{"formula": "RuTiCN", "sg": "P6_3mc, hexagonal", "case": "under an applied pressure of 6 GPa", "xc": "WC", "density of states within about 0.2 eV of the Fermi level [states/eV per atom]": 0.446}
{"formula": "Hf2AgIn", "sg": "P4mm, tetragonal", "xc": "r2SCAN+SOC", "density of states within about 0.2 eV of the Fermi level [states/eV per atom]": 0.560, "mean Fermi velocity [10⁵ m/s]": 4.059}
{"formula": "WTi4C5", "sg": "R-3m, rhombohedral", "xc": "DFT (PBE)", "density of states within about 0.2 eV of the Fermi level [states/eV per atom]": 0.246}
{"formula": "Ga2B3N4As", "sg": "R3m, rhombohedral", "case": "+1.2% biaxial strain parallel to (0001)", "xc": "PBE+D3(BJ)", "density of states within about 0.2 eV of the Fermi level [states/eV per atom]": 0.132, "energy relative to the unstrained cell [meV/atom]": 4.189, "mean in-plane stress, positive in tension [GPa]": 5.801}
{"formula": "ε-Ti2N", "sg": "P42/mnm", "case": "-1% biaxial strain in the (001) plane", "xc": "DFT (PBE)", "density of states within about 0.2 eV of the Fermi level [states/eV per atom]": 0.489, "energy relative to the unstrained cell [meV/atom]": 3.620, "mean in-plane stress, positive in tension [GPa]": -4.576}
{"formula": "WSnSe4", "sg": "P-6m2", "case": "+1.2% biaxial strain in the (0001) plane", "xc": "DFT (PBE)", "density of states within about 0.2 eV of the Fermi level [states/eV per atom]": 0.291}
{"formula": "Fe2MnPd3Ni2", "sg": "Amm2, orthorhombic", "xc": "DFT (PBE)", "remark": "not the ground state", "density of states within about 0.2 eV of the Fermi level [states/eV per atom]": 0.912, "spin polarisation near the Fermi level [%]": -64.91, "largest spin moment on one atom [μB]": 3.491}
{"formula": "SnBi2S6", "sg": "R3, rhombohedral", "case": "ε_biax = +2% in the (0001) plane, all other strains zero", "xc": "DFT-LDA", "density of states within about 0.2 eV of the Fermi level [states/eV per atom]": 0.489}
{"formula": "Sr2TiMnO6", "sg": "P4/mmm, tetragonal", "xc": "PBE+U", "remark": "not the ground state; doubtful", "density of states within about 0.2 eV of the Fermi level [states/eV per atom]": 0.067, "spin polarisation near the Fermi level [%]": -9.34}
{"formula": "TaNbN2", "sg": "Imm2, orthorhombic", "xc": "DFT (PBEsol)", "density of states within about 0.2 eV of the Fermi level [states/eV per atom]": 0.071}
{"formula": "HfZrN2", "sg": "P-6m2, hexagonal", "case": "using the HfNbN2 cell parameters", "xc": "DFT-LDA", "density of states within about 0.2 eV of the Fermi level [states/eV per atom]": 0.284, "mean Fermi velocity [10⁵ m/s]": 5.152}
{"formula": "FeIrMn2", "sg": "Fm-3m, cubic", "case": "ε_[001] = -0.5%, uniaxial", "xc": "DFT (PBEsol)", "density of states within about 0.2 eV of the Fermi level [states/eV per atom]": 0.954, "mean Fermi velocity [10⁵ m/s]": 2.953, "spin polarisation near the Fermi level [%]": 80.64, "largest spin moment on one atom [μB]": 2.689}
{"formula": "Zr2Ti3N5", "sg": "R-3m, rhombohedral", "xc": "revPBE", "density of states within about 0.2 eV of the Fermi level [states/eV per atom]": 0.394}
{"formula": "Pt2Ni2SiGe3", "sg": "Pm, monoclinic", "case": "+1.5% biaxial strain parallel to (010)", "xc": "r2SCAN meta-GGA", "density of states within about 0.2 eV of the Fermi level [states/eV per atom]": 0.299, "energy relative to the unstrained cell [meV/atom]": 4.064, "mean in-plane stress, positive in tension [GPa]": 2.994}
{"formula": "Fe3Co2Ni", "sg": "P-3m1, trigonal", "xc": "DFT (PBE)", "density of states within about 0.2 eV of the Fermi level [states/eV per atom]": 1.244, "spin polarisation near the Fermi level [%]": -76.63, "largest spin moment on one atom [μB]": 2.768}
{"formula": "SnGe", "sg": "R3m, rhombohedral", "case": "+0.8% biaxial strain parallel to (0001)", "xc": "DFT (PBEsol)", "density of states within about 0.2 eV of the Fermi level [states/eV per atom]": 0.119, "energy relative to the unstrained cell [meV/atom]": 0.992, "mean in-plane stress, positive in tension [GPa]": 0.805}